formula & space group & method & modulus of rigidity (G) [GPa] & elastic modulus [GPa] \\
\hline
Ba4Si4O11 & P21 & DFT-r2SCAN & 29 & 75 \\